Calculated properties

formula  case  functional  remark  result
clean (2 × 1) Si(001) surface  band of the Si-C stretch of CH3 bonded to Si (mixed with the wag of SiH2 bonded to C and Ge; one mode per cell) at the reacting site after the step SiH3CH3(g) → SiH2CH3* + H* (at neighbouring atoms of two dimers in one row (bare Ge and bare Ge)), 2.4 nm² supercell  PBEsol  the product may have lower forms  harmonic frequency 693 cm-1
low quartz (SiO2)  carbon replacing silicon next to gallium replacing silicon, charge -1, C1 symmetry, local vibrational mode: the 3rd highest of 5, in a phonon gap  HSE06 at r2SCAN's lattice  its lab check passed, but had no case like this  harmonic vibrational frequency 978 cm-1